Calculated properties

crystal & case & functional & remark & result \\
\hline
antipolar Pbca ZrO$_{2}$ (210) slab in vacuum (7 cation layers) & indices based on a 10.1 × 5.3 × 5.1 Å unit cell, bare surfaces & r²SCAN+rVV10 & not checked against measurements & cation interlayer distance d_1,2, counted from the higher-vacuum-level face 1.836 Å; cation interlayer distance d_2,3, counted from the higher-vacuum-level face 1.684 Å; cation interlayer distance d_3,4, counted from the higher-vacuum-level face 2.047 Å; cation interlayer distance d_4,5, counted from the higher-vacuum-level face 1.528 Å; cation interlayer distance d_5,6, counted from the higher-vacuum-level face 2.223 Å; cation interlayer distance d_6,7, counted from the higher-vacuum-level face 1.303 Å \\
M-phase (P21/c) HfO$_{2}$ (011) film with 8 layers of metal ions and vacuum on both sides & biaxially strained by -1.5%, no adsorbates & r²SCAN+rVV10 & not checked against measurements & interlayer spacing between cation layers 1 and 2 (numbered from the surface, averaged over both faces) 1.390 Å; interlayer spacing between cation layers 2 and 3 (numbered from the surface, averaged over both faces) 2.191 Å; interlayer spacing between cation layers 3 and 4 (numbered from the surface, averaged over both faces) 1.554 Å; interlayer spacing between cation layers 4 and 5 (numbered from the surface, averaged over both faces) 2.148 Å \\
M-phase (P21/c) Hf$_{0.5}$Zr$_{0.5}$O$_{2}$ ($\bar{1}$01) film with 8 layers of metal ions and vacuum on both sides & Hf/Zr in alternate layers, double-sided adsorption, 1 NH$_{3}$ per side, cell area 35 Å² & r²SCAN+rVV10 & not checked against measurements & interlayer spacing between cation layers 1 and 2 (numbered from the surface, averaged over both faces) 1.848 Å; interlayer spacing between cation layers 2 and 3 (numbered from the surface, averaged over both faces) 1.984 Å; interlayer spacing between cation layers 3 and 4 (numbered from the surface, averaged over both faces) 1.992 Å; interlayer spacing between cation layers 4 and 5 (numbered from the surface, averaged over both faces) 1.953 Å \\